[PBEsol on rescaled r2SCAN geometries (VASP)] hexagonal SiC in P63mc, nitrogen substituting for silicon at a double Shockley-type stacking fault on (0001), (6,2) in Zhdanov notation,, 4H polytype, Zhdanov notation read towards the Si face, charge state +1, referenced to its bulk cubic site on the lower-energy side of the polar fault (remark: not checked against measurements; uncertain by about 0.01 eV from the potential step across the fault): relative defect energy ΔE at a cubic (k) site 0.9 Å from the fault mid-plane towards the anion-polar face = 0.115 eV, site energy at 1.6 Å from the fault center toward the cation face (cubic stacking) = 0.181 eV, relative defect energy ΔE at a cubic (k) site 3.5 Å from the fault mid-plane towards the anion-polar face = 0.060 eV
[HSE06 on r2SCAN geometries (VASP)] cubic Ge in Fd-3m, Sn replacing Ge at the coherent twin interface with (111) twin plane, q = 0, with respect to the same defect in the bulk (remark: not checked against measurements): relative energy of the site with local hexagonal stacking at a distance of 1.2 Å from the middle of the fault = -0.029 eV, segregation energy in a cubic-stacked layer 2.1 Å from the fault centre = -0.012 eV
[HSE06 on r2SCAN geometries (VASP)] hexagonal Si in P63/mmc, substitutional Al on the Si site at the I3 (T2) (0001) stacking fault, q = -1, with respect to the same defect in the bulk (remark: not checked against measurements): relative energy of the site with local hexagonal stacking at a distance of 1.2 Å from the middle of the fault = 0.022 eV, segregation energy in a cubic-stacked layer 2.0 Å from the fault centre = 0.031 eV, relative energy of the site with local hexagonal stacking at a distance of 5.1 Å from the middle of the fault = 0.022 eV
[r2SCAN (VASP)] GaAs in F-43m, interstitial Cu at the intrinsic stacking fault on (111), charge +1, relative to its lowest site in the bulk on the polar fault's lower-energy side (remark: not checked against measurements; uncertain by about 0.005 eV from the potential step across the fault): defect site energy at a distance of 0.1 Å from the central plane of the fault in the anion-face direction (coordination: 3 As, 3 Ga) = -0.089 eV, relative energy of the site coordinated by 3 As and 3 Ga atoms, 1.7 Å from the fault centre towards the cation-terminated face = -0.010 eV, relative energy of the site coordinated by 3 As and 3 Ga atoms, 3.1 Å from the fault centre towards the cation-terminated face = -0.045 eV, defect site energy at a distance of 3.5 Å from the central plane of the fault in the anion-face direction (coordination: 3 As, 3 Ga) = -0.014 eV, relative defect energy ΔE at a site neighbouring 4 As, 4.5 Å from the fault mid-plane on the anion-face side = -0.015 eV, E_site (4.5 Å from the fault midplane toward the cation face, neighbors: 4 Ga) = 0.203 eV
[r2SCAN (VASP)] cubic Al in Fm-3m, Pb replacing Al at the coherent twin interface with (111) twin plane, relative to the bulk site (remark: not checked against measurements): relative energy of the site with local hexagonal stacking at a distance of 0.0 Å from the middle of the fault = -0.118 eV, segregation energy in a cubic-stacked layer 2.3 Å from the fault centre = -0.007 eV, segregation energy in a cubic-stacked layer 4.6 Å from the fault centre = -0.008 eV, segregation energy in a cubic-stacked layer 6.9 Å from the fault centre = -0.007 eV
[r2SCAN (VASP)] GaP in F-43m, Zn on Ga's site at the intrinsic stacking fault on (111), charge -1, relative to its site in the bulk on the polar fault's lower-energy side (remark: not checked against measurements; uncertain by about 0.005 eV from the potential step across the fault): site energy at 0.4 Å from the fault center toward the cation face (hexagonal stacking) = 0.010 eV, site energy at 2.8 Å from the fault center toward the anion face (hexagonal stacking) = 0.002 eV, site energy at 3.6 Å from the fault center toward the cation face (cubic stacking) = 0.011 eV, relative defect energy ΔE at a cubic (k) site 5.9 Å from the fault mid-plane towards the anion-polar face = 0.004 eV, site energy at 9.9 Å from the fault center toward the cation face (cubic stacking) = -0.001 eV